Calculated properties

## SrPbBr2Cl2 (P-4m2)
DFT (r2SCAN) results
remark: doubtful: the cell and its end members may not have kept one structure
enthalpy of mixing ΔH_mix from the P4/mmm end members SrPbCl4 and SrPbBr4: 9.214 meV/atom